Calculated properties

cubic CaYRuH6 in F-43m, No. 216, (111) face | r2SCAN | specific surface energy: 0.74 J/m^2
CsCl-type HfRh, (221) face | r2SCAN | specific surface energy: 1.80 J/m^2
orthorhombic ZrAu3 in Pmmn, No. 59, (011) face | r2SCAN | specific surface energy: 1.23 J/m^2
monoclinic In4Sb2S9 in P21/m, No. 11, (001) face | r2SCAN+rVV10 | specific surface energy: 0.41 J/m^2
tetragonal Li2SrGeS4 in I-42m, No. 121, (101) face | r2SCAN | specific surface energy: 0.60 J/m^2
triclinic Cu2ZnSnTe2Se2 in P1, No. 1, (011) face | r2SCAN | specific surface energy: 0.37 J/m^2
higher manganese silicide Mn4Si7, (113) face | r2SCAN (remark: may be polar) | specific surface energy: 1.95 J/m^2
Zr5Sn3P in P63/mcm, (21-30) surface | r2SCAN | specific surface energy: 1.68 J/m^2
monoclinic Ba2SiS4 in P21/m, No. 11, (101) face | r2SCAN | specific surface energy: 0.38 J/m^2
BaAs2 in Pc, (011) surface | r2SCAN+rVV10 (remark: may be polar) | specific surface energy: 0.65 J/m^2
monoclinic Sr2(O2)F2 in C2/m, No. 12, (11-2) face | r2SCAN | specific surface energy: 0.61 J/m^2
tetragonal Pd5AlP in P4/mmm, No. 123, (201) face | r2SCAN | specific surface energy: 1.61 J/m^2
tetragonal Sr16Rh8Ta7AsO48 in I4/m, No. 87, (101) face | r2SCAN | specific surface energy: 1.67 J/m^2
Dy2Ir2Sn in C2/c, (001) surface | r2SCAN | specific surface energy: 1.41 J/m^2
monoclinic Ta3V7Si6 in Cm, No. 8, (31-2) face | r2SCAN | specific surface energy: 2.56 J/m^2
Ga2AsSe in P4/mmm, (110) surface | PBEsol | specific surface energy: 0.34 J/m^2
Na2TlGdCl6 in P21, (100) surface | r2SCAN | specific surface energy: 0.20 J/m^2
tetragonal (XeF2)8(PF5)(IF5)7 in I4, No. 79, (001) face | r2SCAN+rVV10 | specific surface energy: 0.15 J/m^2
sigma-phase Ta11Al4, (301) face | r2SCAN | specific surface energy: 2.60 J/m^2
Ti3Ir3Al2 in R3m, (01-15) surface | r2SCAN | specific surface energy: 2.34 J/m^2
orthorhombic Ti3IrN in Cmcm, No. 63, (001) face | r2SCAN | specific surface energy: 2.42 J/m^2
orthorhombic Cs3IO5 in Cmcm, No. 63, (111) face | r2SCAN | specific surface energy: 0.27 J/m^2
A15 Mo3Pt in Pm-3n, (211) surface | r2SCAN+rVV10 | specific surface energy: 3.17 J/m^2
cubic Zr3Cd3N in Fd-3m, No. 227, (111) face | r2SCAN+rVV10 | specific surface energy: 1.58 J/m^2
Sr2NiMoO6 in I4/m, (100) surface | r2SCAN | specific surface energy: 1.10 J/m^2
Ni7PtSi8 in P-1, (-111) surface, no spin | r2SCAN | specific surface energy: 1.67 J/m^2
rhombohedral CdAlSbTe in R3m, No. 160, (01-18) face | r2SCAN+rVV10 | specific surface energy: 0.55 J/m^2
NbPt in Pmma, (100) surface | r2SCAN | specific surface energy: 2.30 J/m^2
2H-CuScO2 in P63/mmc, (10-10) surface | r2SCAN+U+rVV10 | specific surface energy: 1.10 J/m^2
α-LiAlO2 in R-3m, (10-14) surface | r2SCAN | specific surface energy: 1.12 J/m^2
trigonal KNbTeO6 in P-31c, No. 163, (0001) face | r2SCAN | specific surface energy: 0.31 J/m^2
tetragonal Na2MgGeO4 in I-4, No. 82, (123) face | r2SCAN | specific surface energy: 1.14 J/m^2